Calculated properties

With DFT (PBEsol), we obtain for a two-dimensional crystal of Si$_{3}$As$_{2}$P a mixing enthalpy ΔH$_{mix}$ with respect to SiP and SiAs in the same 2D structure of 5.419 meV per atom.

With r2SCAN+D3(BJ), we obtain for a two-dimensional crystal of Si$_{6}$As$_{5}$P (remark: doubtful: it includes the strain energy of another functional's geometry) a mixing enthalpy ΔH$_{mix}$ with respect to SiP and SiAs in the same 2D structure of 3.459 meV per atom.